Calculated properties

| crystal | space group | functional | result |
|---|---|---|---|
| Cl6 Cs2 In1 Li1 | P-3m1, no. 164 | TM | formation energy -1.85 eV/atom |
| Al1 As1 P1 Tl1 | R3m, no. 160 | r²SCAN+D3(BJ)-ATM | hole effective mass (harmonic mean over directions) 0.102 m₀ |